Calculated properties

crystal; symmetry; measured; theory; result
Sc2BiS; R-3m, #166; -; the Boltzmann equation for a metal (on r²SCAN's electron-phonon coupling, with PBEsol's spin-orbit correction); "electron mean free path λ at room temperature (r2SCAN, with any SOC correction) 3.4 nm; resistivity due to electron-phonon scattering at room temperature 59.10 μΩ·cm; ρ(300 K) for 8 nm × 8 nm wire (r2SCAN, SOC-corrected where applicable) 62.2 μΩ·cm; electron transport relaxation time τtr at room temperature (Drude model, r2SCAN, incl. any SOC correction) 7.3 fs; ratio of worst-direction to best-direction resistivity in r2SCAN, after any SOC correction 2.82; lowest principal value of ρe-ph at room temperature from r2SCAN with any correction for spin-orbit interaction 46.40 μΩ·cm"
Be3Si2O7; P21, #4; -; r2SCAN; E_f -2.93 eV atom⁻¹
RaZrO3; Pm-3m, #221; -; r2SCAN; ε_elec from r2SCAN 4.56
GaN; P63mc, #186; GaN (phase not stated): band gap 3.4 eV (direct, approximate); HSE06; calculated E_gap 2.00 eV